DFT results

Task: estimate the r²SCAN result for Zn₁₀Ag₂La (No. 69).
Answer: states at the Fermi level 0.33 per eV per atom

Q: What does r²SCAN give for filled beta-Mn-type Ni₂Mo₃N?
A: The states at the Fermi level is 0.39 per eV per atom.

Q: What does r²SCAN give for V₂ZrHfAs₂ (No. 107)?
A: The states at the Fermi level is 0.50 per eV per atom.

Task: estimate the r²SCAN result for Pu₂AsS (No. 166).
Answer: states at the Fermi level 1.69 per eV per atom